Computed values

A sheet of Hf3Se2 was studied in PBEsol, where its computed energy separation between the highest filled and lowest empty states equals 0.000 eV.
Cl replacing Se in chalcopyrite AgGaSe$_2$ [#122] (1 in 16) was studied in vdW-DF3-opt2, where its computed energy separation between the highest filled and lowest empty states equals 0.000 eV.
Within HSE06, P replacing As in Ag2 As1 Cu1 Se4 [#82] (1 in 5) is found to have a computed energy separation between the highest filled and lowest empty states of 0.743 eV.
A neutral Sc vacancy in ScAuO3 [Cmmm] (30-atom cell) was studied in DD-r²SCANH, where its computed energy separation between the highest filled and lowest empty states equals 0.986 eV, its total magnetization of the cell equals 3 μ_B and its largest atomic spin magnetic moment equals 0.700 μ_B.